PBEsol+DMFT predicts that the (001) surface of V2Ni3 (Cmcm) (4.1 Å film) has a long-time d-shell moment in the paramagnet (maximum over sites) of 0.822 Bohr magnetons, a largest unscreened (instantaneous) d-shell local moment of 2.124 Bohr magnetons and a mass enhancement m*/m of 1.745.
HLE17 gives NiZrHfSi3 (Pm, No. 6) a computed band gap of 0.00 eV.
r2SCAN+D3(BJ)+SOC gives VMoS3Se (Cm, No. 8) an electronic DOS in a window of about ±0.4 eV centered on the Fermi energy of 0.500 states/eV per atom.
r2SCAN+rVV10 predicts that the V_Sr^{0} defect (site 2 of 2) in SnCaSr2Te4 (P2/m, No. 10) (32-site supercell, all Δμ = 0 relative to the elemental phases) has a formation energy of 5.88 eV.
PBEsol+DMFT gives the AgRu2Y4(0001) surface (R-3m, No. 166) (film 7.7 angstroms in thickness) a computed band gap of 0.00 eV.
r2SCAN gives Ta3Nb5C6Si2 (P3m1) a formation energy of -0.66 eV atom⁻¹.
PBEsol gives NiCoTa (I4mm, No. 107) a magnetic moment per atom of 0.10 μB/atom.
r2SCAN gives the v_Si^{0} defect (next to 4 Si, 2 Ta and 2 V) in VTa2TiSi8 (C2, No. 5) (36-site supercell, all Δμ = 0 relative to the elemental phases) a formation energy of -0.15 eV.